| Crystal | Symmetry | System | Functional | Remark | Result |
|---|---|---|---|---|---|
| Pd2TeSe6 | P-31m | (11-20) surface, 13.4 Å film | optPBE-vdW | doubtful: the gap is so narrow that the bands may be crossed or inverted | theoretical E_g^dir 0.401 eV |
| Li4SrBi2 | R-3m | - | HSE06 | - | theoretical E_g^dir 1.276 eV; m_h* (harmonic average over directions) 0.207 m0 |
| KGeF3 | - | film, in (100) orientation,, thickness ≈ 14 Å, indices referred to the ordered cell, Cs substituted for the outermost K | HSE06 | - | theoretical E_g^dir 4.493 eV |
| Ti2HgBr4 | C2/m | (010) surface, 8.6 Å film | PBEsol | doubtful: the gap is so narrow that the bands may be crossed or inverted | theoretical E_g^dir 0.023 eV |
| SnInBr3 | R3c, No. 161 | - | HISS | - | theoretical E_g^dir 2.292 eV |
| VBaAsO6 | P312, No. 149 | (11-20) facet, film 10.0 angstroms in thickness | PBEsol | - | theoretical E_g^dir 2.270 eV |
| HfCu2S2Se | C2/m, No. 12 | - | HSE12 | - | theoretical E_g^dir 2.186 eV |
| In3BAs2Sb2 | Cm, No. 8 | (010) facet, film 10.5 angstroms in thickness | HISS+SOC | - | theoretical E_g^dir 1.349 eV |